Simulation summary

crystal; space group; case; method; result
HfTiAg10; I4/mmm; +0.5% uniaxial strain along [001]; HSE06; volume 18.0 Å^3/atom
Ca2ScBiO6; R-3; -; HSE06; "density 5.426 g/cm3; mean NN distance 2.128 Å; cell parameter a 5.693 Å; lattice parameter c 14.06 Å; mean distance d_avg of the 6 nearest atoms from the Ca site 2.476 Å"